According to HSE06+D3(BJ), 2H-NbS2 has a N(E) within ~0.4 eV of EF of 0.593 states/eV per atom.
According to r2SCAN+D3(BJ)-ATM, NbSn2Se3S3 (Cm) has a N(E) within ~0.4 eV of EF of 0.241 states/eV per atom and a mixing energy relative to NbSn2S6 and NbSn2Se6 in the C2/m structure of -8.132 meV/atom.
According to HSEsol, ScPt5Sb (P4/mmm) (remark: doubtful: the average over energy may be far from the value at the Fermi level itself, and can even change the other way) has a N(E) within ~0.4 eV of EF of 0.138 states/eV per atom.
At the DFT-PBEsol level, indium-site aluminum in CaLa2InO (P2/m) (substitution level 1/6) shows a N(E) within ~0.4 eV of EF of 0.578 states/eV per atom.
At the r2SCAN-L level, Ca3Nb3Ir6AlZn2 (F222) shows a N(E) within ~0.4 eV of EF of 0.606 states/eV per atom.
According to r2SCAN+SOC, neutral antisite zinc on the platinum sublattice in Pt2CuZn (I4/mmm) (periodic cell with 32 atoms) has a N(E) within ~0.4 eV of EF of 0.361 states/eV per atom.
According to HSE03, tantalum-site antimony (site 1 of 2) in TaIr (Pmma) (substitution level 1/12) has a N(E) within ~0.4 eV of EF of 0.617 states/eV per atom.
At the BEEF-vdW level, Fe substituting for Mo (site 2 of 2) in MoN (P63/mmc) (1 in 16) shows a N(E) within ~0.4 eV of EF of 0.437 states/eV per atom, a spin polarization around the Fermi energy of -0.37 %, a net magnetic moment of the simulation cell (spin only) of 3.718 μB and a max. atomic spin moment ms of 3.090 μB.
According to HSE12s, Ca4MgIn3 (R-3m) has a N(E) within ~0.4 eV of EF of 0.409 states/eV per atom.
According to optPBE-vdW, a neutral native silicon interstitial in NpSi2 (C2/c) (periodic cell with 24 atoms) has a N(E) within ~0.4 eV of EF of 1.613 states/eV per atom, a spin polarization around the Fermi energy of 2.58 %, a net magnetic moment of the simulation cell (spin only) of 0.655 μB and a max. atomic spin moment ms of 3.560 μB.
According to r2SCAN+D3(BJ), selenium-site antimony (site 4 of 5) in Mo3VS3Se5 (P3m1) (substitution level 1/15) has a N(E) within ~0.4 eV of EF of 0.292 states/eV per atom and a max. atomic spin moment ms of 1.002 μB.
According to DFT-PBEsol, Ag19PdCu12 (R3m) has a N(E) within ~0.4 eV of EF of 0.277 states/eV per atom.
According to DFT-r2SCAN, YZn4In (Cmmm) has a N(E) within ~0.4 eV of EF of 0.358 states/eV per atom.
According to DFT-r2SCAN, magnesium-site lithium (next to 12 Mg) in Mg14YMn (P-6m2) (substitution level 1/42) has a N(E) within ~0.4 eV of EF of 0.473 states/eV per atom, a spin polarization around the Fermi energy of -10.97 %, a net magnetic moment of the simulation cell (spin only) of 14.34 μB and a max. atomic spin moment ms of 4.180 μB.
According to DFT-PBEsol, a neutral antimony vacancy in Cu3SbSe4 (Pmn2_1) (periodic cell with 32 atoms) has a N(E) within ~0.4 eV of EF of 0.594 states/eV per atom.
According to DFT-r2SCAN, TaNbC2 (P-6m2) (remark: doubtful: the k-mesh, or the interpolation on it, may be too coarse) has a N(E) within ~0.4 eV of EF of 0.367 states/eV per atom.